Calculated properties

Q: What does rev-vdW-DF2 give for CH3O* on C2H5-precovered Ru(0001), 5.9 C2H5 nm⁻² (slab area 1.02 × 10⁻¹⁴ cm² per cell)?
A: The minimum bond length from adsorbed-species oxygen to surface ruthenium is 2.14 Å, the d(C–H) in the adsorbate is 1.10 Å and the d(C–O) in the adsorbate is 1.42 Å.